Relaxed structures from a DFT study of these cases:
- a 2-atom Zn cluster on α-cristobalite SiO2(101) with 4.9 single silanols per nm²
- a single Zn adatom on α-cristobalite SiO2(101) with 4.9 single silanols per nm²
- a 3-atom Zn cluster on α-cristobalite SiO2(101) with 4.9 single silanols per nm²
- a 4-atom Zn cluster on α-cristobalite SiO2(101) with 4.9 single silanols per nm²
- a 5-atom Zn cluster on α-cristobalite SiO2(101) with 4.9 single silanols per nm²
- a 6-atom Zn cluster on α-cristobalite SiO2(101) with 4.9 single silanols per nm²

They can include metastable forms and reference structures, such as a clean host or a free molecule. Learned potentials proposed many of the starting structures, and made any amorphous part.

A slab (H16O64Si32Zn5), relaxed in PBEsol with the first 40 atoms held:
117
Lattice="12.8567 0 0 -2.0524 12.6918 0 0 0 26.8" pbc="T T F"
H 7.08 2.814 2
H 3.353 5.987 2
H -0.375 9.16 2
H 8.755 12.333 2
H 1.73 0.184 2.474
H 10.859 3.357 2.474
H 7.132 6.53 2.474
H 3.405 9.703 2.474
O 5.86 1.102 3.332
O 2.133 4.275 3.332
O 11.262 7.448 3.332
O 7.535 10.621 3.332
Si 6.589 2.542 3.355
Si 2.862 5.715 3.355
Si -0.866 8.888 3.355
Si 8.264 12.061 3.355
Si 2.254 0.294 3.843
O 9.267 0.518 3.774
Si 11.383 3.467 3.843
O 5.539 3.691 3.774
Si 7.656 6.64 3.843
O 1.812 6.864 3.774
Si 3.929 9.813 3.843
O 10.941 10.037 3.774
O 0 2.816 3.898
O 9.129 5.989 3.898
O 5.402 9.162 3.898
O 1.675 12.335 3.898
Si 5.232 0.017 4.345
O 2.383 1.84 4.29
Si 1.505 3.19 4.345
O 11.512 5.013 4.29
Si 10.634 6.363 4.345
O 7.785 8.186 4.29
Si 6.907 9.536 4.345
O 4.058 11.359 4.29
O 7.806 2.578 4.414
O 4.078 5.75 4.414
O 0.351 8.923 4.414
O 9.48 12.096 4.414
Si 9.105 1.717 4.868
O 10.413 2.675 4.881
Si 5.374 4.89 4.864
O 6.688 5.841 4.883
Si 1.657 8.066 4.866
O 2.961 9.025 4.879
Si 10.783 11.239 4.87
O -0.767 12.195 4.879
O 5.277 0.667 5.825
O 1.539 3.825 5.835
O 6.938 10.179 5.829
O 10.627 6.957 5.861
O 8.903 1.154 6.38
O 5.116 4.326 6.363
O 1.494 7.515 6.385
O 10.605 10.694 6.392
O 0.049 2.163 7.242
O 1.761 11.667 7.218
Si 4.596 0.399 7.263
Si 0.868 3.567 7.281
Si 10.007 6.738 7.346
O 5.554 8.444 7.254
Si 6.284 9.897 7.278
O 9.187 5.333 7.376
O 3.56 1.598 7.59
O -0.142 4.79 7.614
O 5.214 11.073 7.61
O 9.019 7.973 7.702
Si 9.366 1.324 7.932
Si 5.627 4.477 7.898
Si 1.981 7.733 7.925
Si 11.08 10.909 7.937
O 7.091 3.8 8.038
O 10.852 0.729 8.167
O 3.452 7.12 8.2
O -0.301 10.296 8.199
O 5.794 6.028 8.339
O 2.085 9.295 8.337
O -1.658 12.475 8.343
O 5.753 0.42 8.402
Si 12.39 1.154 8.418
O 9.46 2.879 8.386
O 2.018 3.574 8.426
Si 8.598 4.253 8.435
Si 5.019 7.449 8.436
O 7.447 9.977 8.402
Si 1.252 10.682 8.416
O 11.198 6.75 8.451
Si 3.329 2.681 8.782
Si -0.316 5.902 8.786
Si 8.762 9.123 8.827
Si 4.994 12.198 8.765
O 8.336 0.487 8.874
O 4.6 3.689 8.883
O 0.929 6.938 8.872
O 10.039 10.124 8.902
O -0.279 1.897 9.869
O 8.709 4.964 9.897
O 5.288 8.164 9.883
O 1.514 11.432 9.853
H 3.242 0.962 10.222
H 0.629 1.87 10.236
O 2.988 1.907 10.179
H -0.577 4.204 10.236
O -0.438 5.173 10.245
H 6.224 8.149 10.186
H 2.448 11.389 10.158
O 4.592 11.467 10.176
O 8.33 8.505 10.273
H 4.932 10.561 10.306
H 8.515 4.452 10.696
H 8.968 7.946 10.777
Zn -0.795 8.507 11.547
Zn 2.42 5.762 11.72
Zn 10.417 6.475 12.258
Zn 0.099 6.333 12.841
Zn 0.933 3.812 12.98

A slab (H16O64Si32Zn5), relaxed in rev-vdW-DF2 with the first 40 atoms held:
117
Lattice="12.8567 0 0 -2.0524 12.6918 0 0 0 26.8" pbc="T T F"
H 7.08 2.814 2
H 3.353 5.987 2
H -0.375 9.16 2
H 8.755 12.333 2
H 1.73 0.184 2.474
H 10.859 3.357 2.474
H 7.132 6.53 2.474
H 3.405 9.703 2.474
O 5.86 1.102 3.332
O 2.133 4.275 3.332
O 11.262 7.448 3.332
O 7.535 10.621 3.332
Si 6.589 2.542 3.355
Si 2.862 5.715 3.355
Si -0.866 8.888 3.355
Si 8.264 12.061 3.355
Si 2.254 0.294 3.843
O 9.267 0.518 3.774
Si 11.383 3.467 3.843
O 5.539 3.691 3.774
Si 7.656 6.64 3.843
O 1.812 6.864 3.774
Si 3.929 9.813 3.843
O 10.941 10.037 3.774
O 0 2.816 3.898
O 9.129 5.989 3.898
O 5.402 9.162 3.898
O 1.675 12.335 3.898
Si 5.232 0.017 4.345
O 2.383 1.84 4.29
Si 1.505 3.19 4.345
O 11.512 5.013 4.29
Si 10.634 6.363 4.345
O 7.785 8.186 4.29
Si 6.907 9.536 4.345
O 4.058 11.359 4.29
O 7.806 2.578 4.414
O 4.078 5.75 4.414
O 0.351 8.923 4.414
O 9.48 12.096 4.414
Si 9.104 1.715 4.872
O 10.415 2.674 4.893
Si 5.373 4.887 4.869
O 6.689 5.841 4.893
Si 1.655 8.063 4.87
O 2.962 9.024 4.89
Si 10.781 11.236 4.874
O -0.766 12.195 4.89
O 5.273 0.673 5.828
O 1.537 3.835 5.835
O 6.936 10.185 5.832
O 10.637 6.976 5.858
O 8.887 1.133 6.377
O 5.116 4.3 6.363
O 1.473 7.49 6.382
O 10.589 10.668 6.388
O 1.778 11.655 7.227
Si 4.597 0.4 7.271
O 0.085 2.148 7.259
Si 0.872 3.576 7.288
Si 10.009 6.742 7.339
O 5.554 8.444 7.26
Si 6.281 9.903 7.284
O 9.212 5.319 7.355
O 3.545 1.588 7.61
O -0.162 4.782 7.627
O 5.206 11.076 7.626
O 8.992 7.958 7.699
Si 9.391 1.298 7.919
Si 5.656 4.452 7.892
Si 1.991 7.694 7.916
Si -1.758 10.87 7.927
O 7.124 3.767 8.012
O 10.876 0.675 8.112
O -0.282 10.23 8.146
O 3.463 7.053 8.15
O 5.84 6.011 8.314
O 2.131 9.262 8.32
O -1.615 12.44 8.331
O 5.756 0.43 8.416
Si 12.41 1.11 8.406
O 9.516 2.86 8.361
O 2.033 3.6 8.428
Si 8.633 4.226 8.411
Si 5.023 7.412 8.415
O 7.446 9.979 8.415
Si 1.266 10.635 8.399
O 11.193 6.765 8.458
Si 3.335 2.694 8.793
Si -0.325 5.903 8.802
Si 8.761 9.114 8.83
Si 5.002 12.21 8.781
O 8.357 0.489 8.885
O 4.632 3.675 8.893
O 0.938 6.925 8.885
O 10.059 10.094 8.908
O 12.536 1.829 9.876
O 8.74 4.939 9.879
O 5.245 8.108 9.885
O 1.474 11.366 9.858
O 2.982 1.939 10.203
H 6.16 8.07 10.233
H 2.386 11.313 10.214
O 4.611 11.495 10.207
H 3.256 1.006 10.284
H 0.568 1.821 10.283
H -0.676 4.24 10.272
O -0.44 5.186 10.268
O 8.345 8.489 10.282
H 4.99 10.615 10.381
H 8.533 4.42 10.671
H 8.983 7.934 10.78
Zn -0.535 8.772 11.637
Zn 2.772 5.811 11.715
Zn 10.546 6.606 12.432
Zn 1.106 3.724 13.003
Zn 0.377 6.455 13.028

A slab (H16O64Si32Zn5), relaxed in PBEsol with the first 40 atoms held:
117
Lattice="12.8567 0 0 -2.0524 12.6918 0 0 0 26.8" pbc="T T F"
H 7.08 2.814 2
H 3.353 5.987 2
H -0.375 9.16 2
H 8.755 12.333 2
H 1.73 0.184 2.474
H 10.859 3.357 2.474
H 7.132 6.53 2.474
H 3.405 9.703 2.474
O 5.86 1.102 3.332
O 2.133 4.275 3.332
O 11.262 7.448 3.332
O 7.535 10.621 3.332
Si 6.589 2.542 3.355
Si 2.862 5.715 3.355
Si -0.866 8.888 3.355
Si 8.264 12.061 3.355
Si 2.254 0.294 3.843
O 9.267 0.518 3.774
Si 11.383 3.467 3.843
O 5.539 3.691 3.774
Si 7.656 6.64 3.843
O 1.812 6.864 3.774
Si 3.929 9.813 3.843
O 10.941 10.037 3.774
O 0 2.816 3.898
O 9.129 5.989 3.898
O 5.402 9.162 3.898
O 1.675 12.335 3.898
Si 5.232 0.017 4.345
O 2.383 1.84 4.29
Si 1.505 3.19 4.345
O 11.512 5.013 4.29
Si 10.634 6.363 4.345
O 7.785 8.186 4.29
Si 6.907 9.536 4.345
O 4.058 11.359 4.29
O 7.806 2.578 4.414
O 4.078 5.75 4.414
O 0.351 8.923 4.414
O 9.48 12.096 4.414
Si 9.102 1.715 4.864
O 10.413 2.669 4.882
Si 5.383 4.893 4.866
O 6.686 5.853 4.878
Si 1.654 8.061 4.865
O 2.955 9.025 4.881
Si 10.785 11.241 4.867
O -0.765 12.197 4.88
O 5.236 0.655 5.834
O 1.549 3.81 5.842
O 10.621 6.993 5.844
O 6.942 10.188 5.825
O 8.859 1.121 6.355
O 5.213 4.339 6.38
O 1.467 7.469 6.367
O 10.625 10.707 6.395
O 5.435 8.532 7.221
Si 4.588 0.47 7.302
O 0.024 2.214 7.284
Si 0.87 3.603 7.293
Si 9.99 6.775 7.323
Si 6.244 9.94 7.259
O 1.727 11.746 7.341
O 9.217 5.348 7.351
O 3.595 1.702 7.626
O -0.134 4.844 7.576
O 5.218 11.155 7.572
O 8.981 7.998 7.678
Si 9.364 1.315 7.889
Si 5.689 4.576 7.921
Si 1.941 7.688 7.91
Si 11.061 10.941 7.946
O 10.841 0.668 8.061
O 7.139 3.921 8.205
O 3.419 7.093 8.19
O 2.054 9.273 8.238
O 9.51 2.878 8.265
O 5.836 6.149 8.288
O -0.33 10.315 8.267
O 5.77 0.489 8.41
Si 12.344 1.169 8.403
O 11.184 6.828 8.424
Si 4.967 7.508 8.403
O 7.384 9.954 8.409
Si 1.238 10.649 8.427
O -1.67 12.505 8.363
O 2.005 3.621 8.454
Si 8.698 4.272 8.469
Si 3.368 2.8 8.807
Si -0.375 5.918 8.773
Si 8.733 9.142 8.811
Si 4.996 12.248 8.755
O 8.351 0.518 8.887
O 4.597 3.857 8.876
O 0.901 6.924 8.895
O 9.993 10.165 8.887
O 12.472 1.963 9.831
O 5.202 8.238 9.854
O 8.927 4.843 9.971
O 1.53 11.214 9.96
O 4.557 11.469 10.134
O 3.236 1.971 10.195
H -0.459 4.193 10.207
H 9.857 4.977 10.242
O -0.728 5.133 10.163
H 6.106 8.152 10.221
H 4.892 10.555 10.236
H 2.481 11.385 10.176
O 8.389 8.517 10.275
H 12.568 1.415 10.642
H 9.12 8.433 10.928
H 2.829 2.36 10.992
Zn -0.027 11.688 11.453
Zn 11.045 9.538 12.183
Zn 10.382 12.142 12.227
Zn 1.46 1.233 12.988
Zn -0.824 11.461 13.937

A slab (H16O64Si32Zn5), relaxed in rev-vdW-DF2 with the first 40 atoms held:
117
Lattice="12.8567 0 0 -2.0524 12.6918 0 0 0 26.8" pbc="T T F"
H 7.08 2.814 2
H 3.353 5.987 2
H -0.375 9.16 2
H 8.755 12.333 2
H 1.73 0.184 2.474
H 10.859 3.357 2.474
H 7.132 6.53 2.474
H 3.405 9.703 2.474
O 5.86 1.102 3.332
O 2.133 4.275 3.332
O 11.262 7.448 3.332
O 7.535 10.621 3.332
Si 6.589 2.542 3.355
Si 2.862 5.715 3.355
Si -0.866 8.888 3.355
Si 8.264 12.061 3.355
Si 2.254 0.294 3.843
O 9.267 0.518 3.774
Si 11.383 3.467 3.843
O 5.539 3.691 3.774
Si 7.656 6.64 3.843
O 1.812 6.864 3.774
Si 3.929 9.813 3.843
O 10.941 10.037 3.774
O 0 2.816 3.898
O 9.129 5.989 3.898
O 5.402 9.162 3.898
O 1.675 12.335 3.898
Si 5.232 0.017 4.345
O 2.383 1.84 4.29
Si 1.505 3.19 4.345
O 11.512 5.013 4.29
Si 10.634 6.363 4.345
O 7.785 8.186 4.29
Si 6.907 9.536 4.345
O 4.058 11.359 4.29
O 7.806 2.578 4.414
O 4.078 5.75 4.414
O 0.351 8.923 4.414
O 9.48 12.096 4.414
Si 9.101 1.713 4.869
O 10.415 2.67 4.892
Si 5.381 4.889 4.869
O 6.688 5.851 4.889
Si 1.652 8.058 4.871
O 2.958 9.023 4.891
Si 10.783 11.237 4.872
O -0.765 12.197 4.891
O 5.231 0.67 5.835
O 1.548 3.827 5.839
O 10.637 7.005 5.842
O 6.939 10.193 5.829
O 8.853 1.111 6.358
O 5.196 4.303 6.373
O 1.455 7.447 6.367
O 10.608 10.676 6.392
O 5.46 8.518 7.238
Si 4.594 0.452 7.308
O 0.073 2.182 7.282
Si 0.88 3.598 7.297
O 9.244 5.327 7.33
Si 9.999 6.769 7.317
Si 6.251 9.941 7.271
O 1.767 11.707 7.327
O -0.151 4.816 7.605
O 5.216 11.148 7.601
O 3.566 1.655 7.665
O 8.967 7.977 7.67
Si 9.403 1.295 7.881
Si 5.717 4.532 7.903
Si 1.969 7.655 7.902
Si 11.092 10.887 7.935
O 10.877 0.625 8.012
O 7.172 3.858 8.142
O 3.445 7.023 8.139
O 2.115 9.238 8.236
O -0.296 10.242 8.202
O 9.575 2.862 8.261
O 5.886 6.109 8.258
O 5.786 0.498 8.414
Si 12.382 1.119 8.385
O 2.031 3.637 8.447
Si 8.723 4.239 8.438
O 11.186 6.828 8.434
Si 4.989 7.456 8.389
O 7.403 9.968 8.419
Si 1.268 10.606 8.418
O -1.626 12.454 8.356
Si 3.377 2.791 8.819
Si -0.37 5.916 8.791
Si 8.738 9.124 8.808
Si 5.016 12.262 8.776
O 8.386 0.518 8.895
O 4.637 3.82 8.885
O 0.923 6.904 8.9
O 10.028 10.114 8.893
O 12.478 1.901 9.824
O 8.896 4.828 9.948
O 5.189 8.143 9.868
O 1.504 11.181 9.946
O 3.211 2.004 10.238
O -0.724 5.156 10.2
H 2.437 11.355 10.203
O 4.601 11.521 10.184
H -0.418 4.232 10.286
H 9.811 4.918 10.275
H 6.081 8.049 10.255
O 8.368 8.49 10.271
H 4.977 10.637 10.348
H 12.57 1.358 10.633
H 9.092 8.142 10.823
H 3.14 2.513 11.059
Zn -0.19 11.714 11.617
Zn 11.35 9.059 12.071
Zn 10.031 11.748 12.182
Zn 0.81 1.205 13.209
Zn -1.147 11.268 14.111

A slab (H16O64Si32Zn6), relaxed in r2SCAN+rVV10 with the first 40 atoms held:
118
Lattice="12.8567 0 0 -2.0524 12.6918 0 0 0 26.8" pbc="T T F"
H 7.08 2.814 2
H 3.353 5.987 2
H -0.375 9.16 2
H 8.755 12.333 2
H 1.73 0.184 2.474
H 10.859 3.357 2.474
H 7.132 6.53 2.474
H 3.405 9.703 2.474
O 5.86 1.102 3.332
O 2.133 4.275 3.332
O 11.262 7.448 3.332
O 7.535 10.621 3.332
Si 6.589 2.542 3.355
Si 2.862 5.715 3.355
Si -0.866 8.888 3.355
Si 8.264 12.061 3.355
Si 2.254 0.294 3.843
O 9.267 0.518 3.774
Si 11.383 3.467 3.843
O 5.539 3.691 3.774
Si 7.656 6.64 3.843
O 1.812 6.864 3.774
Si 3.929 9.813 3.843
O 10.941 10.037 3.774
O 0 2.816 3.898
O 9.129 5.989 3.898
O 5.402 9.162 3.898
O 1.675 12.335 3.898
Si 5.232 0.017 4.345
O 2.383 1.84 4.29
Si 1.505 3.19 4.345
O 11.512 5.013 4.29
Si 10.634 6.363 4.345
O 7.785 8.186 4.29
Si 6.907 9.536 4.345
O 4.058 11.359 4.29
O 7.806 2.578 4.414
O 4.078 5.75 4.414
O 0.351 8.923 4.414
O 9.48 12.096 4.414
Si 1.651 8.062 4.849
Si 9.106 1.718 4.852
O 10.407 2.676 4.865
Si 5.377 4.89 4.852
O 6.678 5.85 4.866
O 2.951 9.023 4.867
Si 10.784 11.24 4.851
O -0.773 12.197 4.864
O 5.225 0.677 5.82
O 1.523 3.853 5.812
O 10.63 7.009 5.827
O 6.915 10.181 5.825
O 8.927 1.123 6.344
O 5.189 4.293 6.341
O 1.469 7.451 6.334
O 10.628 10.66 6.353
O 0.059 2.216 7.243
Si 4.567 0.463 7.275
Si 0.847 3.631 7.256
O 9.177 5.397 7.297
Si 9.975 6.805 7.288
O 5.446 8.555 7.271
Si 6.244 9.966 7.272
O 1.737 11.73 7.269
O 3.556 1.665 7.644
O -0.17 4.842 7.581
O 8.984 8.037 7.628
O 5.24 11.186 7.607
Si 9.42 1.367 7.87
Si 5.684 4.519 7.869
Si 1.948 7.681 7.862
Si -1.759 10.916 7.884
O 10.886 0.748 8.131
O 7.145 3.893 8.118
O 3.416 7.069 8.139
O 9.544 2.94 8.192
O 5.819 6.098 8.189
O 2.079 9.26 8.17
O -0.303 10.282 8.194
O -1.622 12.486 8.216
O 5.748 0.483 8.381
Si 12.429 1.155 8.374
O 2.014 3.669 8.372
Si 8.685 4.295 8.389
O 11.153 6.829 8.398
Si 4.964 7.45 8.356
O 7.401 9.981 8.401
Si 1.259 10.634 8.363
Si -0.394 5.949 8.748
Si 5.022 12.328 8.74
O 8.363 0.604 8.835
Si 3.327 2.814 8.774
O 4.622 3.783 8.842
O 0.892 6.934 8.83
Si 8.752 9.17 8.766
O 10.017 10.178 8.833
O -0.204 1.814 9.843
O 8.866 4.877 9.889
O 5.19 8.057 9.863
O 1.566 11.212 9.86
H 2.504 11.338 10.078
H 0.682 1.731 10.222
O 2.915 2.187 10.21
H 9.768 4.959 10.223
O -0.739 5.223 10.16
H 6.1 8.054 10.196
O 8.416 8.523 10.218
O 4.62 11.653 10.169
H -0.318 4.379 10.354
H 5.22 11.05 10.619
H 3.517 1.666 10.761
H 9.15 8.211 10.761
Zn -1.192 9.47 11.512
Zn 1.159 8.547 11.793
Zn 3.686 8.112 11.9
Zn 0.336 11.351 12.201
Zn 4.412 0.124 12.689
Zn 3.035 10.363 12.901

A slab (H16O64Si32Zn6), relaxed in r2SCAN+rVV10 with the first 40 atoms held:
118
Lattice="12.8567 0 0 -2.0524 12.6918 0 0 0 26.8" pbc="T T F"
H 7.08 2.814 2
H 3.353 5.987 2
H -0.375 9.16 2
H 8.755 12.333 2
H 1.73 0.184 2.474
H 10.859 3.357 2.474
H 7.132 6.53 2.474
H 3.405 9.703 2.474
O 5.86 1.102 3.332
O 2.133 4.275 3.332
O 11.262 7.448 3.332
O 7.535 10.621 3.332
Si 6.589 2.542 3.355
Si 2.862 5.715 3.355
Si -0.866 8.888 3.355
Si 8.264 12.061 3.355
Si 2.254 0.294 3.843
O 9.267 0.518 3.774
Si 11.383 3.467 3.843
O 5.539 3.691 3.774
Si 7.656 6.64 3.843
O 1.812 6.864 3.774
Si 3.929 9.813 3.843
O 10.941 10.037 3.774
O 0 2.816 3.898
O 9.129 5.989 3.898
O 5.402 9.162 3.898
O 1.675 12.335 3.898
Si 5.232 0.017 4.345
O 2.383 1.84 4.29
Si 1.505 3.19 4.345
O 11.512 5.013 4.29
Si 10.634 6.363 4.345
O 7.785 8.186 4.29
Si 6.907 9.536 4.345
O 4.058 11.359 4.29
O 7.806 2.578 4.414
O 4.078 5.75 4.414
O 0.351 8.923 4.414
O 9.48 12.096 4.414
Si 9.101 1.718 4.846
O 10.408 2.669 4.868
Si 5.382 4.894 4.852
O 6.681 5.851 4.864
Si 1.65 8.066 4.854
O 2.954 9.02 4.863
Si 10.778 11.238 4.856
O -0.774 12.192 4.864
O 5.266 0.656 5.823
O 1.505 3.804 5.841
O 10.66 7.013 5.819
O 6.938 10.181 5.821
O 8.859 1.125 6.327
O 5.222 4.327 6.359
O 1.462 7.502 6.357
O 10.578 10.672 6.356
O 9.269 5.299 7.227
O 5.509 8.491 7.222
O 1.769 11.664 7.228
Si 4.602 0.389 7.264
O 0.108 2.139 7.321
Si 0.887 3.558 7.314
Si 10.016 6.738 7.267
Si 6.281 9.914 7.264
O 3.578 1.591 7.6
O 8.969 7.913 7.627
O 5.248 11.104 7.614
O -0.114 4.768 7.688
Si 9.383 1.299 7.844
Si 5.719 4.532 7.887
Si 1.957 7.706 7.886
Si 11.063 10.852 7.892
O 10.845 0.641 8.003
O 7.192 3.93 8.144
O 3.433 7.092 8.101
O -0.313 10.245 8.093
O 9.541 2.857 8.236
O 5.808 6.091 8.294
O 2.074 9.267 8.283
O -1.691 12.406 8.32
O 5.761 0.407 8.391
Si 12.355 1.08 8.386
O 2.085 3.571 8.403
Si 8.754 4.262 8.366
O 11.183 6.768 8.381
Si 4.974 7.471 8.369
O 7.443 9.932 8.387
Si 1.223 10.637 8.366
Si 3.414 2.721 8.747
O 8.347 0.537 8.83
O 4.681 3.723 8.829
Si -0.353 5.931 8.795
O 0.924 6.921 8.849
Si 8.75 9.055 8.76
O 10.034 10.034 8.836
Si 5.02 12.229 8.757
O 12.476 1.789 9.838
O 9.021 4.919 9.832
O 5.169 8.187 9.822
O 1.377 11.347 9.824
O 3.302 2.02 10.211
H 9.937 4.914 10.15
O -0.746 5.318 10.245
H 6.039 8.074 10.232
O 8.38 8.372 10.188
H 2.269 11.388 10.192
O 4.694 11.524 10.185
H 2.929 1.133 10.264
H 5.01 10.623 10.318
H 8.804 7.542 10.429
H 11.811 1.622 10.517
H -0.089 4.82 10.756
Zn 3.184 5.357 11.21
Zn 9.162 2.009 11.495
Zn 6.692 2.9 11.57
Zn 5.938 5.364 11.989
Zn 4.251 3.207 12.403
Zn 1.658 3.59 12.461

A slab (H16O64Si32Zn6), relaxed in r2SCAN+rVV10 with the first 40 atoms held:
118
Lattice="12.8567 0 0 -2.0524 12.6918 0 0 0 26.8" pbc="T T F"
H 7.08 2.814 2
H 3.353 5.987 2
H -0.375 9.16 2
H 8.755 12.333 2
H 1.73 0.184 2.474
H 10.859 3.357 2.474
H 7.132 6.53 2.474
H 3.405 9.703 2.474
O 5.86 1.102 3.332
O 2.133 4.275 3.332
O 11.262 7.448 3.332
O 7.535 10.621 3.332
Si 6.589 2.542 3.355
Si 2.862 5.715 3.355
Si -0.866 8.888 3.355
Si 8.264 12.061 3.355
Si 2.254 0.294 3.843
O 9.267 0.518 3.774
Si 11.383 3.467 3.843
O 5.539 3.691 3.774
Si 7.656 6.64 3.843
O 1.812 6.864 3.774
Si 3.929 9.813 3.843
O 10.941 10.037 3.774
O 0 2.816 3.898
O 9.129 5.989 3.898
O 5.402 9.162 3.898
O 1.675 12.335 3.898
Si 5.232 0.017 4.345
O 2.383 1.84 4.29
Si 1.505 3.19 4.345
O 11.512 5.013 4.29
Si 10.634 6.363 4.345
O 7.785 8.186 4.29
Si 6.907 9.536 4.345
O 4.058 11.359 4.29
O 7.806 2.578 4.414
O 4.078 5.75 4.414
O 0.351 8.923 4.414
O 9.48 12.096 4.414
Si 9.107 1.72 4.849
Si 10.777 11.237 4.849
O 10.408 2.676 4.865
Si 5.38 4.895 4.854
O 6.682 5.849 4.864
Si 1.648 8.065 4.852
O 2.953 9.018 4.864
O -0.774 12.19 4.865
O 5.23 0.636 5.84
O 1.529 3.829 5.824
O 10.656 7.009 5.822
O 6.95 10.17 5.825
O 8.927 1.137 6.345
O 1.439 7.49 6.346
O 10.548 10.652 6.334
O 5.21 4.342 6.366
O 9.229 5.33 7.237
O 5.482 8.507 7.228
Si 4.6 0.404 7.309
O 0.112 2.145 7.251
Si 0.875 3.573 7.273
Si 9.998 6.757 7.267
Si 6.283 9.913 7.264
O 1.768 11.68 7.325
O -0.157 4.769 7.613
O 8.97 7.949 7.618
O 5.261 11.124 7.578
O 3.61 1.624 7.679
Si 9.432 1.343 7.87
Si 5.692 4.552 7.899
Si 1.941 7.682 7.874
Si 11.071 10.834 7.854
O -0.322 10.179 8.008
O 10.901 0.727 8.107
O 3.416 7.058 8.057
O 9.537 2.906 8.249
O 7.163 3.937 8.152
O -1.634 12.397 8.235
O 5.805 6.115 8.302
O 2.069 9.242 8.272
O 5.795 0.415 8.407
Si 12.453 1.085 8.372
O 2.041 3.61 8.389
Si 8.719 4.29 8.374
O 11.166 6.776 8.387
Si 4.941 7.478 8.363
O 7.432 9.936 8.4
Si 1.188 10.595 8.389
Si -0.377 5.906 8.75
Si 5.067 12.241 8.73
O 8.386 0.551 8.82
Si 3.366 2.777 8.797
O 4.645 3.77 8.849
O 0.908 6.883 8.831
Si 8.755 9.075 8.769
O 10.029 10.07 8.826
O -0.192 1.738 9.848
O 8.969 4.956 9.843
O 5.08 8.223 9.808
O 1.195 11.196 9.89
H 0.694 1.654 10.226
H 9.88 4.918 10.171
O -0.753 5.209 10.174
O 8.44 8.381 10.199
H 4.977 10.547 10.21
O 4.843 11.505 10.17
O 2.998 2.165 10.251
H -0.271 4.417 10.431
H 8.856 7.538 10.406
H 5.814 7.965 10.378
H 2.024 11.361 10.351
H 3.669 1.686 10.764
Zn 8.162 12.139 11.349
Zn 6.835 2.384 11.377
Zn 6.482 5.005 11.611
Zn 5.374 0.355 12.253
Zn 7.967 0.25 12.471
Zn 6.563 10.332 12.747

A slab (H16O64Si32Zn6), relaxed in r2SCAN+rVV10 with the first 40 atoms held:
118
Lattice="12.8567 0 0 -2.0524 12.6918 0 0 0 26.8" pbc="T T F"
H 7.08 2.814 2
H 3.353 5.987 2
H -0.375 9.16 2
H 8.755 12.333 2
H 1.73 0.184 2.474
H 10.859 3.357 2.474
H 7.132 6.53 2.474
H 3.405 9.703 2.474
O 5.86 1.102 3.332
O 2.133 4.275 3.332
O 11.262 7.448 3.332
O 7.535 10.621 3.332
Si 6.589 2.542 3.355
Si 2.862 5.715 3.355
Si -0.866 8.888 3.355
Si 8.264 12.061 3.355
Si 2.254 0.294 3.843
O 9.267 0.518 3.774
Si 11.383 3.467 3.843
O 5.539 3.691 3.774
Si 7.656 6.64 3.843
O 1.812 6.864 3.774
Si 3.929 9.813 3.843
O 10.941 10.037 3.774
O 0 2.816 3.898
O 9.129 5.989 3.898
O 5.402 9.162 3.898
O 1.675 12.335 3.898
Si 5.232 0.017 4.345
O 2.383 1.84 4.29
Si 1.505 3.19 4.345
O 11.512 5.013 4.29
Si 10.634 6.363 4.345
O 7.785 8.186 4.29
Si 6.907 9.536 4.345
O 4.058 11.359 4.29
O 7.806 2.578 4.414
O 4.078 5.75 4.414
O 0.351 8.923 4.414
O 9.48 12.096 4.414
Si 5.374 4.894 4.846
Si 1.653 8.066 4.848
Si 9.107 1.721 4.854
O 10.408 2.676 4.864
O 6.682 5.842 4.866
O 2.953 9.024 4.862
Si 10.778 11.235 4.851
O -0.777 12.193 4.865
O 5.232 0.655 5.831
O 1.513 3.827 5.827
O 10.666 6.978 5.838
O 6.955 10.185 5.817
O 5.133 4.324 6.336
O 1.488 7.476 6.339
O 10.576 10.635 6.336
O 8.93 1.164 6.364
O 5.53 8.486 7.212
Si 4.586 0.424 7.291
O 0.074 2.181 7.279
Si 0.859 3.602 7.281
O 9.233 5.32 7.287
Si 10.021 6.736 7.295
Si 6.29 9.915 7.255
O 1.732 11.712 7.282
O -0.144 4.817 7.627
O 9.002 7.947 7.619
O 5.251 11.106 7.582
O 3.597 1.643 7.666
Si 5.672 4.517 7.846
Si 9.397 1.346 7.903
Si 1.993 7.713 7.859
Si 11.081 10.838 7.862
O 7.128 3.839 7.985
O 3.461 7.089 8.11
O -0.31 10.205 8.072
O 10.875 0.748 8.156
O 5.843 6.075 8.239
O 2.112 9.283 8.203
O -1.65 12.412 8.2
O 5.775 0.411 8.393
Si 12.435 1.092 8.373
O 9.481 2.899 8.351
O 2.029 3.618 8.394
Si 8.634 4.28 8.371
O 11.174 6.755 8.43
Si 5.01 7.454 8.355
O 7.444 9.942 8.388
Si 1.22 10.621 8.373
Si 5.029 12.219 8.736
O 8.364 0.513 8.834
Si 3.357 2.788 8.791
O 4.638 3.778 8.845
Si -0.326 5.949 8.78
O 0.944 6.951 8.82
Si 8.765 9.079 8.756
O 10.035 10.078 8.835
O 8.746 5.047 9.801
O 5.239 8.148 9.813
O -0.19 1.693 9.875
O 1.345 11.218 9.872
O 4.702 11.476 10.15
H 0.721 1.727 10.204
O 2.992 2.172 10.245
O -0.529 5.28 10.246
H 6.141 8.098 10.163
O 8.404 8.368 10.175
H 2.228 11.345 10.237
H 5.008 10.567 10.263
H 8.833 7.526 10.368
H 8.464 4.549 10.584
H 0.265 5.081 10.747
H 3.703 1.827 10.809
Zn 10.763 2.633 11.38
Zn 6.196 3.472 11.668
Zn 7.812 12.594 11.695
Zn 5.967 0.984 12.012
Zn 8.338 2.012 11.965
Zn 6.739 2.494 13.929
